First-principles data

The (11-20) surface of PtAgCu5Al (R3m) (10.4 Å film) was studied in MS-B86bl (remark: doubtful: it includes the strain energy of another functional's geometry), where its surface energy equals 1.3 J m⁻².